DFT results

crystal & symmetry & case & functional & remark & result \\
\hline
B2 RuAl & Pm-3m & yttrium-on-ruthenium substitution, 1 in 16 & r²SCAN+SOC & - & N(E) within ~0.4 eV of EF 0.716 states/eV per atom \\
Ni3Si & Pm-3m & Cd substituting for Si, 1 in 8 & PBEsol & - & N(E) within ~0.4 eV of EF 0.811 states/eV per atom \\
TiMn3 & P3m1 & neutral manganese on the titanium site (next to 12 Mn and 4 Ti), 36-atom cell & vdW-DF2 & - & N(E) within ~0.4 eV of EF 1.377 states/eV per atom; spin polarization ratio near the Fermi energy -2.27 %; total spin moment ms of the cell 9.617 μB; largest local magnetic moment (spin contribution) 2.315 μB \\
Hf8ZrTi3N4 & C2/m & - & PBEsol & - & N(E) within ~0.4 eV of EF 0.624 states/eV per atom; excess enthalpy over a mechanical mixture of Immm Hf2TiN and Immm Hf2ZrN 14.42 meV atom⁻¹ \\
TiNi2Si2 & I4/mmm & neutral carbon in an interstitial position, 25-atom cell & BEEF-vdW & - & N(E) within ~0.4 eV of EF 0.596 states/eV per atom \\
La2BiO2 & I4/mmm & - & HSE06 & - & N(E) within ~0.4 eV of EF 0.145 states/eV per atom \\
HfTaSSe3 & P3m1 & bromine-on-sulfur substitution, 1 in 4 & r²SCAN+D3(BJ) & doubtful: the average over energy may be far from the value at the Fermi level itself, and can even change the other way & N(E) within ~0.4 eV of EF 0.289 states/eV per atom \\
RuPt4Pd & P4/mmm & - & HSE12 & doubtful: the cells may be in different spin or electronic states, so their differences needn't come from the stated change & N(E) within ~0.4 eV of EF 0.804 states/eV per atom \\